Simulation summary

cubic indium mononitride(110) surface, film thickness 8.8 Å
functional: r2SCAN+D3(BJ)
E_vac − E_VBM: 5.36 eV

SnBiSbTe4 in R3m, sheet, 2 layers
functional: r2SCAN+rVV10
remark: doubtful
E_vac − E_VBM: 4.94 eV

MgZnF4 in Cmmm, (100) surface, 9.7 Å film
functional: DFT (LDA)
E_vac − E_VBM: 8.97 eV

Sc2SeTe2, neutral selenium-on-tellurium antisite defect (6-fold site) in a sheet, 35-atom simulation cell
functional: DFT-PBEsol
remark: doubtful
E_vac − E_VBM: 5.39 eV

scandium sesquioxide (Sc2O3) in C2/m, (100) facet, film thickness 5.6 Å
functional: DFT-HSE06
E_vac − E_VBM: 7.33 eV

SnGe2O6(001) surface in C2/c, film thickness 5.3 Å
functional: HSE06@PBE
E_vac − E_VBM: 8.21 eV

HfS3, sheet
functional: DFT-r2SCAN
E_vac − E_VBM: 6.24 eV

ordered MoS0.25Se1.75 in Cm, 2D sheet, 2L
functional: r2SCAN+D3(BJ)
remark: doubtful
E_vac − E_VBM: 5.15 eV